DFT results

Q: What does r²SCAN give for EuOI (space group P4/nmm)?
A: The crystal density is 6.34 g/cm^3, the decomposition energy ΔEd (compound minus competing phases) is -77 meV atom⁻¹, the atomisation energy per atom is 4.58 eV per atom and the electronic DOS g(EF) is 0.73 per eV per atom.

Q: What does HSE give for elpasolite Cs2NaLuF6?
A: The calculated band-gap energy is 9.03 eV.

Task: estimate the r²SCAN result for Y2FeC2 (space group Pnma).
Answer: magnetic moment 0.12 μB/atom

Task: estimate the r²SCAN+U result for FeMoO4 (space group I4/mmm).
Answer: volume 12.1 Å^3/atom

Task: estimate the HSE result for Hg3Au2S4 (space group Pban).
Answer: calculated band-gap energy 2.42 eV

Q: What does r²SCAN+U fit to orders, mean field give for CrVWO6 (space group P42nm) (transition: Néel)?
A: The MFA antiferromagnetic transition temperature T_N by energy-mapping analysis is 140 K.

Task: estimate the r²SCANh result for BaCu2O2 (space group I41/amd).
Answer: calculated band-gap energy 2.34 eV

Task: estimate the HSE result for Na2Li3B5O10 (space group P21/c).
Answer: enthalpy of formation -2.40 eV per atom